Calculated properties

FeCo (space group Pm-3m, #221), (110) face, 4.0 Å film
functional: PBEsol
theoretical Eg: 0.00 eV
measured: bulk FeCo (phase not stated): band gap = 0 eV (metallic, no gap)

Ru2BaGe2 (space group Fddd, #70), (100) face, 7.9 Å film
functional: r2SCAN+SOC
theoretical Eg: 0.00 eV

Sn3Mg4 (space group Immm, #71), (100) face, 6.5 Å film
functional: HSE06
theoretical Eg: 0.00 eV

CoFe6Ge (space group C2/m, #12)
functional: HSE06
theoretical Eg: 0.00 eV